Simulation summary

| crystal | case | functional | remark | result |
|---|---|---|---|---|
| clean (100)-oriented TiN surface | MoCl5 adsorbed on a full inhibitor layer of hexanethiol (bound by HexSH → C6H13S* + ½ H2; 5.6 per nm²), less one molecule per cell,, lateral cell area: 1.78 nm² | transition-state theory on r2SCAN+rVV10 | not checked against measurements; the adsorbed precursor is ionized, so this holds only at about one per cell; with estimated vibrations | Arrhenius activation energy of molecular desorption at 400 °C 1.08 eV; log10(ν_des / s⁻¹) for desorption of the intact molecule at 400 °C 16.8; decadic logarithm of the molecular desorption rate constant in s⁻¹ at 250 °C 6.4; decadic logarithm of the molecular desorption rate constant in s⁻¹ at 400 °C 8.7; decadic logarithm of the molecular desorption rate constant in s⁻¹ at 550 °C 10.2 |
| amorphous SiO2 surface bearing 4.1 OH groups per nm² | Hf(NO3)4 adsorbed on a full inhibitor layer of (dimethylamino)trimethylsilane (bound by SiMe3(NMe2) + H* → SiC3H9* + C2H7N; 2.8 per nm²), less one molecule per cell,, lateral cell area: 1.45 nm² | transition-state theory on rev-vdW-DF2//r2SCAN+rVV10 | not checked against measurements; one patch of a glass that a learned potential made; the slab has a lower form; with estimated vibrations | Arrhenius activation energy of molecular desorption at 250 °C 0.74 eV; decadic logarithm of the molecular desorption rate constant in s⁻¹ at 150 °C 11.3; decadic logarithm of the molecular desorption rate constant in s⁻¹ at 250 °C 13.0 |
| amorphous TiO2 with 4.1 OH per nm² | HfCl4 adsorbed on a full inhibitor layer of acetylacetone (enol) (bound by Hacac + OH* → C5H7O2* + H2O; 2.0 per nm²), 1.46 nm² cell | transition-state theory on HSE06-D3(BJ)//r2SCAN+rVV10 | not checked against measurements; one patch of a glass that a learned potential made; with estimated vibrations | Arrhenius activation energy of molecular desorption at 250 °C 2.14 eV; decadic logarithm of the molecular desorption rate constant in s⁻¹ at 150 °C -7.1; decadic logarithm of the molecular desorption rate constant in s⁻¹ at 250 °C -2.2; decadic logarithm of the molecular desorption rate constant in s⁻¹ at 350 °C 1.1 |
| bare Cu(111) surface | methoxo(methyl)bis(methylcyclopentadienyl)hafnium adsorbed on a full inhibitor layer of ethanol (bound by EtOH → C2H5O* + ½ H2; 4.7 per nm²), less one molecule per cell,, lateral cell area: 1.48 nm² | transition-state theory on optB88-vdW//r2SCAN+rVV10 | not checked against measurements; the inhibitors move aside, over an unknown barrier; with estimated vibrations | Arrhenius activation energy of molecular desorption at 250 °C 1.06 eV; decadic logarithm of the molecular desorption rate constant in s⁻¹ at 150 °C 6.1; decadic logarithm of the molecular desorption rate constant in s⁻¹ at 250 °C 8.6; decadic logarithm of the molecular desorption rate constant in s⁻¹ at 350 °C 10.2 |
| bare Ru(0001) | RuO4 adsorbed on a full inhibitor layer of trichloro(propyl)silane (bound by Si(nPr)Cl3 → SiC3H7Cl* + 2 Cl*; 1.3 per nm²), less one molecule per cell,, 1.57 nm² cell | transition-state theory on optB88-vdW//r2SCAN+rVV10 | not checked against measurements; with estimated vibrations | Arrhenius activation energy of molecular desorption at 250 °C 4.22 eV; decadic logarithm of the molecular desorption rate constant in s⁻¹ at 150 °C -32.6; decadic logarithm of the molecular desorption rate constant in s⁻¹ at 250 °C -22.9; decadic logarithm of the molecular desorption rate constant in s⁻¹ at 350 °C -16.4 |
| amorphous Al2O3 surface bearing 7.2 OH groups per nm² | bis(ethylbenzene)molybdenum adsorbed on a full inhibitor layer of (dimethylamino)trimethylsilane (bound by SiMe3(NMe2) + H* → SiC3H9* + C2H7N; 2.7 per nm²), less one molecule per cell,, lateral cell area: 1.11 nm² | transition-state theory on optB88-vdW//r2SCAN+rVV10 | not checked against measurements; crowded by its periodic images; one patch of a glass that a learned potential made; the slab has a lower form; with estimated vibrations | Arrhenius activation energy of molecular desorption at 250 °C 1.18 eV; decadic logarithm of the molecular desorption rate constant in s⁻¹ at 150 °C 4.4; decadic logarithm of the molecular desorption rate constant in s⁻¹ at 250 °C 7.1; decadic logarithm of the molecular desorption rate constant in s⁻¹ at 350 °C 8.9 |
| bare W(110) surface | MoCl5 adsorbed on a full inhibitor layer of trimethylamine (bound by NMe3 → C3H8N* + ½ H2; 3.4 per nm²), lateral cell area: 1.48 nm² | transition-state theory on rev-vdW-DF2//r2SCAN+rVV10 | not checked against measurements; with estimated vibrations | Arrhenius activation energy of molecular desorption at 400 °C 3.34 eV; decadic logarithm of the molecular desorption rate constant in s⁻¹ at 250 °C -13.6; decadic logarithm of the molecular desorption rate constant in s⁻¹ at 400 °C -6.4; decadic logarithm of the molecular desorption rate constant in s⁻¹ at 550 °C -1.8 |
| bare Mo(110) surface | MoO2Cl2 adsorbed on a full inhibitor layer of methanethiol (bound by MeSH → CH3S* + ½ H2; 7.8 per nm²), less one molecule per cell,, lateral cell area: 1.54 nm² | transition-state theory on r2SCAN+rVV10 | not checked against measurements; the inhibitors move aside, over an unknown barrier; with estimated vibrations | Arrhenius activation energy of molecular desorption at 400 °C 2.52 eV; log10(ν_des / s⁻¹) for desorption of the intact molecule at 400 °C 18.2; decadic logarithm of the molecular desorption rate constant in s⁻¹ at 250 °C -6.1; decadic logarithm of the molecular desorption rate constant in s⁻¹ at 400 °C -0.7; decadic logarithm of the molecular desorption rate constant in s⁻¹ at 550 °C 2.7 |
| NH2/NH-terminated amorphous Si3N4 (4.3 NH2/nm², 4.3 NH/nm²) | tricarbonyl(trimethylenemethane)ruthenium adsorbed on a full inhibitor layer of 2,2,6,6-tetramethyl-3,5-heptanedione (enol) (bound by Hthd + NH2* → C11H19O2* + NH3; 1.7 per nm²), less one molecule per cell,, lateral cell area: 1.16 nm² | transition-state theory on ωB97M-V//r2SCAN+rVV10 | not checked against measurements; one patch of a glass that a learned potential made; the reference layer relaxed to a lower form; the slab has a lower form; with estimated vibrations | Arrhenius activation energy of molecular desorption at 250 °C 0.78 eV; decadic logarithm of the molecular desorption rate constant in s⁻¹ at 150 °C 8.3; decadic logarithm of the molecular desorption rate constant in s⁻¹ at 250 °C 10.1; decadic logarithm of the molecular desorption rate constant in s⁻¹ at 350 °C 11.3 |
| amorphous HfO2 surface bearing 6.7 OH groups per nm² | HfCl4 adsorbed on a full inhibitor layer of methanesulfonic acid (bound by MeSO3H + OH* → CH3SO3* + H2O; 4.2 per nm²), less one molecule per cell,, lateral cell area: 1.19 nm² | transition-state theory on r2SCAN+rVV10 | not checked against measurements; one patch of a glass that a learned potential made; the reference layer relaxed to a lower form; with estimated vibrations | Arrhenius activation energy of molecular desorption at 250 °C 1.22 eV; log10(ν_des / s⁻¹) for desorption of the intact molecule at 250 °C 17.6; decadic logarithm of the molecular desorption rate constant in s⁻¹ at 150 °C 3.1; decadic logarithm of the molecular desorption rate constant in s⁻¹ at 250 °C 5.9; decadic logarithm of the molecular desorption rate constant in s⁻¹ at 350 °C 7.7 |
| Si(100)-(2×1), with one OH and one H on each dimer, and every OH on the same side of the row | bis(ethylcyclopentadienyl)ruthenium adsorbed on a full inhibitor layer of (dimethylamino)trimethylsilane (bound by SiMe3(NMe2) + H* → SiC3H9* + C2H7N; 3.4 per nm²), 1.18 nm² cell | transition-state theory on HSE06-D3(BJ)//r2SCAN+rVV10 | not checked against measurements; crowded by its periodic images; with estimated vibrations | Arrhenius activation energy of molecular desorption at 250 °C 0.57 eV; decadic logarithm of the molecular desorption rate constant in s⁻¹ at 150 °C 11.4; decadic logarithm of the molecular desorption rate constant in s⁻¹ at 250 °C 12.7 |
| bare Co(0001) surface | tricarbonyl(trimethylenemethane)ruthenium adsorbed on a full inhibitor layer of (dimethylamino)trimethylsilane (bound by SiMe3(NMe2) → SiC5H14N* + ½ H2; 2.0 per nm²), less one molecule per cell,, lateral cell area: 1.47 nm² | transition-state theory on rev-vdW-DF2//r2SCAN+rVV10 | not checked against measurements; with estimated vibrations | Arrhenius activation energy of molecular desorption at 250 °C 2.96 eV; decadic logarithm of the molecular desorption rate constant in s⁻¹ at 150 °C -17.1; decadic logarithm of the molecular desorption rate constant in s⁻¹ at 250 °C -10.4; decadic logarithm of the molecular desorption rate constant in s⁻¹ at 350 °C -5.8 |